Simulation summary

| compound | case | functional | remark | difference in gas-referenced transition-state energy between the covered and clean surfaces (covered − clean) [eV] |
|---|---|---|---|---|
| elementary step MoO2F2* → MoOF2* + O* on Al-covered Mo(110) with 14.3 preadsorbed Al atoms per nm² | surface cell area 1.12 nm² | rev-vdW-DF2 | this method missed its lab check on clean surfaces' barriers; the clean surface was searched harder than the layer | 0.98 |